Formula, Space group, System, Functional, Remark, Change in the rigid work of separation per Sc atom (from the pure crystal's) [eV], Peak traction (in rigid separation) [GPa], Relative change in the peak traction (from the pure crystal's) [%]
TiN, Fm-3m, "cleavage along a (100) plane doped with Sc at Ti sites, areal density of Sc 2.79 per nm² (1 every 4 planar primitive cells), neutral cell, cut across a 2.12 Å interlayer gap, mixed Ti/N termination on each face", r²SCAN, not checked against measurements, -0.41, 30.1, -6.0